Calculated properties

Q: What does r²SCAN give for As2O7Pb2 in C2/m?
A: The b-axis hole mass m_h,b is 0.60 m₀, the m_h at 11° to the (100) plane normal is 1.0 m₀ and the valence-band hole effective mass at an angle of 11° to c is 2.5 m₀.

Task: estimate the r²SCAN result for Gd2HfO5 in Cmcm.
Answer: hole effective mass along c 1.4 m₀, hole eff. mass (a direction) 3.5 m₀ and b-axis hole mass m_h,b 4.5 m₀

Q: What does r²SCAN give for CoGeSr in Pnma?
A: The hole eff. mass (a direction) is 2.6 m₀, the b-axis hole mass m_h,b is 3.4 m₀ and the hole effective mass along c is 3.7 m₀.

Q: What does r2SCAN+rVV10 give for TbHICl in R3m?
A: The basal-plane hole effective mass is 1.2 m₀ and the hole effective mass along c is 7.0 m₀.

Q: What does r2SCAN+U+rVV10 give for AgCl8CsV2 in P-3?
A: The basal-plane hole effective mass is 6.5 m₀ and the hole effective mass along c is 6.9 m₀.

Task: estimate the r2SCAN+rVV10 result for Ba2NpS6Sc in P2_1/c.
Answer: hole effective mass along a* 5.3 m₀ and hole effective mass along c 6.9 m₀

Q: What does r2SCAN+rVV10 give for Cl8CuLi2Pu in P-1?
A: The hole effective mass at 16° from [1−1−1] is 5.9 m₀, the hole effective mass at 17° from [1−11] is 8.8 m₀ and the hole effective mass at 14° from [110] is 28 m₀.

Task: estimate the r²SCAN result for Zn2OSe in I-42d.
Answer: basal-plane hole effective mass 4.8 m₀ and hole effective mass along c 0.86 m₀